[RPBE//r²SCAN+rVV10] Ge(110) with a monolayer of H (one on each outermost Ge atom), etch step (*Ge)(*GeH)Ge(OH)2 + H2O(g) → (*GeH)Ge(OH)3 + *GeH (H2O breaking the Ge-Ge back bond; once the site has reacted with 1 H2O), 1.36 nm² cell (remark: r2SCAN+rVV10 missed its lab check on barriers): reaction barrier measured from the adsorbed initial state = 0.92 eV, transition state energy E_TS referenced to the free reactants = 0.75 eV, back-reaction barrier = 1.16 eV
[HSE06-D3(BJ)//r²SCAN+rVV10] a-SiO2 (4.1 F/nm²), etch step (*O)SiF3 + *Si-F → *O-*Si + SiF4(g), where the two that stay were already bonded before the step (SiF4 leaving, with a neighbour's F; once the site has reacted with 1 HF), at the Si that starts bonded to F at 1.56, F at 1.57, F at 1.57 and O at 1.61 Å, whose 1.61 Å bond breaks, 1.45 nm² cell (remark: r2SCAN+rVV10 missed its lab check on barriers; one patch of a glass that a learned potential made; one site of one small amorphous model; the products lie above the transition state; the saddle covers only part of the step; the saddle may be that of another motion; the surface is metastable, as it has a lower form): reaction barrier height = 2.90 eV, overall barrier height (greatest energy of any state above any preceding one, desorption steps included) = 3.32 eV
[RPBE//r²SCAN+rVV10] mono-H-terminated Si(100)-(2×1) (one H bonded to each dimer atom), etch step I(g) → I (on its neighbour Si), with the surface's Si-Si (the named bond) parted, and Si-H formed (the first reaction of I• near the Si-Si dimer bond of (*Si)2(*SiH)SiI), 1.18 nm² cell (remark: r2SCAN+rVV10 missed its lab check on barriers; a barrierless path may exist; another bond may react more easily; its electronic state is in doubt; semilocal DFT tends to lower or remove radicals' barriers; the etchant has already bound at the start; the saddle may be that of another motion): reaction barrier with respect to the adsorbed reactant = 0.08 eV, maximum energy climb along the reaction path, from any state to a later one = 0.08 eV
[rev-vdW-DF2//r²SCAN+rVV10] hydroxylated anatase TiO2(001) (4.7 terminal OH nm⁻²), reaction (O)2Ti(OiPr)2* + H2O → (O)2Ti(OH)(OiPr)* + iPrOH (co-reactant's ligand exchange; following O-H* + Ti(OiPr)4 → O-Ti(OiPr)3* + iPrOH and then O-H* + O-Ti(OiPr)3* → (O)2Ti(OiPr)2* + iPrOH; the grafted Ti is bonded to two O of the surface), 1.28 nm² cell (remark: r2SCAN+rVV10 missed its lab check on barriers): activation energy with respect to the adsorbed reactant = 0.42 eV, relative energy of the transition state (zero = separated reactants) = -0.16 eV, reverse reaction barrier relative to the adsorbed product state = 0.17 eV, overall kinetic barrier for reaction and desorption (largest cumulative climb between any state and a later one) = 0.90 eV
[r²SCAN on r²SCAN+rVV10 geometries] amorphous ZrO2, reaction Zr-O + HBr → Zr-Br + H-O of one molecule with one Zr-O bond, at the bond with the lowest transition state found (remark: barely checked against measurements; a learned potential made the glass; probably about 0.2 eV too low, to judge by coupled cluster on molecules; the search is unsure in glasses with a metal; the molecule may have easier ways to react): reaction barrier measured from the molecule's most stable state beside the bond = 0.05 eV
[r²SCAN+rVV10] glassy Al3O3N, reaction Al-O + NH3 → Al-NH2 + H-O of one molecule with one Al-O bond, at the bond with the lowest transition state found (remark: barely checked against measurements; a learned potential made the glass; probably about 0.2 eV too low, to judge by coupled cluster on molecules; the search is unsure in glasses with a metal; the attacked bond doesn't fully break; a higher saddle may lie on the way; includes the molecule's move from another atom, where it may react more easily): reaction barrier measured from the molecule's most stable state beside the bond = 0.59 eV
[rev-vdW-DF2//r²SCAN+rVV10] hydroxylated (0001) surface of hexagonal La2O3 with 10.0 OH groups per nm², reaction O-H* + O-Zr(NEtMe)3* → (O)2Zr(NEtMe)2* + HNEtMe (later ligand exchange; following O-H* + Zr(NEtMe)4 → O-Zr(NEtMe)3* + HNEtMe; the grafted Zr is bonded to one O and one OH of the surface), 1.20 nm² cell (remark: r2SCAN+rVV10 missed its lab check on barriers): forward activation energy = 0.28 eV, reverse reaction barrier relative to the adsorbed product state = 0.77 eV, overall kinetic barrier for reaction and desorption (largest cumulative climb between any state and a later one) = 0.68 eV
[PBE0-D3(BJ) on r²SCAN+rVV10 geometries] glassy Na2Si2O5, reaction Na-O + NH3 → Na-NH2 + H-O of one molecule with one Na-O bond, at one 2.28 Å bond picked as typical, with the attacked Na bonded to 5 O, and the leaving O to 1 Si and 3 Na at angles of 86°, 99° and 134° to the bond (remark: barely checked against measurements; a learned potential made the glass; other bonds change too; probably about 0.2 eV too low, to judge by coupled cluster on molecules; the search is unsure in glasses with a metal; includes the molecule's move from another atom, where it may react more easily): reaction barrier measured from the molecule's most stable state beside the bond = 1.60 eV
[rev-vdW-DF2//r²SCAN+rVV10] hydroxylated m-HfO2(-111) (2.3 terminal OH nm⁻², 2.3 bridging OH nm⁻²), reaction O-ZnEt* + H2O → O-Zn(OH)* + C2H6 (co-reactant's ligand exchange; following O-H* + ZnEt2 → O-ZnEt* + C2H6; the grafted Zn is bonded to one O and one OH of the surface), 1.31 nm² cell (remark: r2SCAN+rVV10 missed its lab check on barriers; a higher saddle may lie on the way): activation energy with respect to the adsorbed reactant = 1.01 eV, relative energy of the transition state (zero = separated reactants) = -0.18 eV, reverse reaction barrier relative to the adsorbed product state = 1.17 eV
[HSE06-D3(BJ)//r²SCAN+rVV10] otherwise H-covered diamond(110) surface, reaction PH2* → PH* + H* (decomposition of an adsorbed fragment; the group's H moves to a surface C atom that is bonded to its site) at two bonded surface atoms (C-PH2 and bare C), 1.07 nm² cell (remark: r2SCAN+rVV10 missed its lab check on barriers): activation energy E_a = 0.74 eV, energy barrier in the reverse direction = 1.47 eV
[HSE06-D3(BJ)//r²SCAN+rVV10] β-Si3N4(0001) with 6.0 NH2 and 6.0 NH per nm², reaction N-H* + In(NMe2)3 → N-In(NMe2)2* + HNMe2 (first ligand exchange), 1.50 nm² cell (remark: r2SCAN+rVV10 missed its lab check on barriers): ΔE‡ relative to the adsorbed reactants = 0.51 eV, transition state energy E_TS referenced to the non-interacting reactants = -1.02 eV, reverse barrier height measured from the adsorbed product state = 0.84 eV, overall kinetic barrier (largest E_later − E_earlier over all pairs of states, counting desorption) = 0.53 eV
[r²SCAN+rVV10] (111) surface of rhodium carrying 1.0 F per nm² on the terrace, etch step *RhF3 + *F → RhF4(g) (the Rh is an adatom, and takes F from the terrace), 0.99 nm² cell (remark: not checked against measurements; a higher saddle may lie on the way; r2SCAN+rVV10's magnetism here may be an artefact; the initial surface has a lower form): barrier height = 0.28 eV
[RPBE//r²SCAN+rVV10] otherwise H-covered 4H-SiC(000-1), reaction SiF4(g) → SiF3* + F* (dissociative adsorption) at two neighbouring top atoms (bare C and bare C), 0.98 nm² cell (remark: r2SCAN+rVV10 missed its lab check on barriers; a barrierless path may exist; a lower path may exist; its electronic state is in doubt): activation energy with respect to the adsorbed reactant = 0.66 eV, relative energy of the transition state (zero = separated reactants) = 0.82 eV, reverse barrier height E_b,rev = 1.96 eV, overall barrier height, largest energy difference between any state and a later, higher one = 0.82 eV
[r²SCAN+rVV10] amorphous InGaZnO4 with a surface OH density of 6.9 nm⁻², reaction OH* + AcOH → OAc* + H2O (surface group's replacement), 1.16 nm² cell (remark: not checked against measurements; one patch of a glass that a learned potential made): ΔE‡ relative to the adsorbed reactants = 0.02 eV, transition state energy E_TS referenced to the non-interacting reactants = -1.40 eV, reverse barrier height measured from the adsorbed product state = 0.01 eV, overall kinetic barrier (largest E_later − E_earlier over all pairs of states, counting desorption) = 0.85 eV
[HSE06-D3(BJ)//r²SCAN+rVV10] otherwise clean Si0.5Ge0.5(001)-2×1, strained to the lattice of Si (−2.0%), reaction SnH3* → SnH2* + H* (decomposition of an adsorbed fragment; the group's H moves to a surface Si atom that is three or more bonds from its site, and its Sn atom bonds to a surface Si atom that is two bonds from its site) at the two atoms of one dimer (Si-SnH3 and Si-H), 2.36 nm² cell (remark: r2SCAN+rVV10 missed its lab check on barriers; a state with two lone dangling bonds may have a lower, spin-polarized form; one random arrangement of the alloy): forward activation energy = 0.34 eV, reverse barrier height E_b,rev = 1.32 eV
[r²SCAN+rVV10] clean GaAs(111)B-2×2, reaction CBr4(g) → CBr3* + Br* (dissociative adsorption) at two atoms of one trimer (bare As and bare As), 1.66 nm² cell (remark: this method missed its lab check on barriers; a structure isn't fully relaxed; the path was followed in a higher electronic state): activation energy with respect to the adsorbed reactant = 1.34 eV, relative energy of the transition state (zero = separated reactants) = 0.79 eV, reverse barrier height E_b,rev = 1.70 eV, overall barrier height, largest energy difference between any state and a later, higher one = 1.34 eV
[r²SCAN+rVV10] otherwise bare GaN(10-10), reaction NH3(g) + CH3* → NH2* + CH4(g) (exchange with a surface group; the molecule's H atom bonds to the surface group's C atom, and the rest of the molecule stays on the surface) at a surface Ga atom, a neighbouring N bears H, 1.32 nm² cell (remark: not checked against measurements; a higher saddle may lie on the way; the barrier may be largely the molecule's release from another site; the saddle covers only a later part of the step): activation energy with respect to the adsorbed reactant = 1.50 eV, relative energy of the transition state (zero = separated reactants) = -0.19 eV
[RPBE//r²SCAN+rVV10] otherwise H-saturated Ge(001)(2×1), reaction H* + Cl* → HCl(g) (recombinative desorption) at neighbouring atoms of two dimers in one row (Ge-H and Sn-Cl), 2.56 nm² cell (remark: r2SCAN+rVV10 missed its lab check on barriers; no saddle was found): forward activation energy = 1.45 eV
[r²SCAN+rVV10] pristine (110) facet of InP, reaction Zn(C2H5)2(g) → ZnC2H5* + C2H5* (dissociative adsorption; ZnC2H5 goes to the P atom and C2H5 to the In atom) at two bonded surface atoms (bare In and bare P), 1.47 nm² cell (remark: this method missed its lab check on barriers; a lower path may exist): ΔE‡ relative to the adsorbed reactants = 0.30 eV, transition state energy E_TS referenced to the non-interacting reactants = -0.75 eV, energy barrier in the reverse direction = 0.74 eV, largest energy rise from any state to any later state along the reaction coordinate = 0.30 eV
[HSE06-D3(BJ)//r²SCAN+rVV10] bare (110) surface of InAs, etch step HCl(g) → Cl (on 1 In) + H (on 1 As) (HCl splitting its H-Cl bond, starting over In and As), 1.57 nm² cell (remark: not checked against measurements): reaction barrier measured from the adsorbed initial state = 0.03 eV, transition state energy E_TS referenced to the free reactants = -0.54 eV, back-reaction barrier = 0.51 eV
[HSE06-D3(BJ)//r²SCAN+rVV10] hydroxylated wurtzite ZnO(10-10) with 3.0 terminal OH, 3.0 bridging OH and 3.0 H2O per nm², reaction O-H* + Si2Cl6 → O-Si(SiCl3)Cl2* + HCl (first ligand exchange; SiCl3 = trichlorosilyl), 1.34 nm² cell (remark: r2SCAN+rVV10 missed its lab check on barriers; a barrierless path may exist; a lower path may exist; a more strongly bound state lies off this path): activation energy with respect to the adsorbed reactant = 0.43 eV
[r²SCAN+rVV10] bare α-MoO3(010), ligand transfer O* + CH3COCl → O-CO(CH3)* + Cl*, which hands Cl to a top Mo atom (originally bonded to 6 O), 1.29 nm² cell (remark: not checked against measurements; the slab may be too thin): reaction barrier with respect to the adsorbed reactant = 1.29 eV, apparent activation barrier relative to the separated reactants = 0.88 eV, transition-state energy relative to the final state, E_TS − E_FS = 0.66 eV, maximum energy climb along the reaction path, from any state to a later one = 1.29 eV
[rev-vdW-DF2//r²SCAN+rVV10] CaF2(111), ligand transfer F* + TiCl4 → Cl* + TiFCl3, which hands Cl to a top Ca atom (originally bonded to 7 F), 1.52 nm² cell (remark: r2SCAN+rVV10 missed its lab check on barriers; a higher saddle may lie on the way): reaction barrier with respect to the adsorbed reactant = 0.75 eV, apparent activation barrier relative to the separated reactants = -0.09 eV, activation energy of the reverse reaction, measured from the adsorbed products = 1.04 eV
[rev-vdW-DF2//r²SCAN+rVV10] hydroxyl-terminated α-Al2O3(0001), 15.3 bridging OH per nm², reaction CoCp(CO)2 → Co(C5H5)(CO)* + CO (neutral ligand's displacement), 1.37 nm² cell (remark: not checked against measurements; a spin crossing wasn't calculated; a structure isn't fully relaxed; its electronic state is in doubt): activation energy with respect to the adsorbed reactant = 1.90 eV, relative energy of the transition state (zero = separated reactants) = 1.20 eV, reverse reaction barrier relative to the adsorbed product state = 0.23 eV